formula, symmetry, case, functional, remark, net spin on the atom (in its Voronoi cell) [electrons]
monoclinic HfO2, P2_1/c, "substitutional scandium on the hafnium site neighboring substitutional nitrogen on the oxygen site, charge -1, spin 1/2, on the O site with 4 Hf at a mean 2.20 Å, about C1 symmetry, nucleus: Sc with 6 O at 2.02 to 2.24 Å and 1 N at 2.53 Å, part of the defect, 2.53 Å from the atom with the most spin", r2SCAN on HSE06 geometries, this charge is never the stable one, 0.025